Computed values

near-interface V_O, amorphous HfO₂ on 1L MoS₂, d = 5.0 Å from interface 2 into a-HfO₂, local coordination 3 × Hf
functional: HSE06+D3(BJ)
remark: one site in one model; shallow levels aren't counted; the defect moves or rebonds away from this site; a lower structure may be missing
thermodynamically stable charge state over the entire 1L-MoS₂ band gap: 2 e